DFT results

Crystal, Space group, System, Method, Result
Cd2SCl2, P3m1, -, r²SCAN+D4, formation energy -1.05 eV per atom
Hf4 N4 O1, "I4/m, No. 87", "wavelength: 633, thickness: 10", "r²SCAN, from the optical spectrum", plasma energy of the free electrons 4.99 eV